Computed values

compound & symmetry & system & functional & surface formation energy [J/m2] \\
\hline
Ca3SnSe4 & R-3m & (01-15) surface & r²SCAN & 0.41 \\